Calculated properties

compound & space group & case & method & result \\
\hline
PtInSn & F4̄3m & - & r2SCAN & ρ 10.72 g/cm^3; energy above the convex hull of competing phases -26 meV atom⁻¹; cohesive energy per atom 4.34 eV atom⁻¹; N(E_F) 0.30 per eV per atom \\
Zn₃SbTe₂ & Imm2 & - & r²SCAN+rVV10 & magnetic moment 0.0 Bohr magnetons per atom \\
Ni₄B₃ & C222₁ & (001) surface, spin polarization neglected & r2SCAN & E_surf 2.2 J m-2 \\
willemite (zinc silicate) & - & - & r²SCAN+rVV10 & CBM effective mass 0.39 m0 \\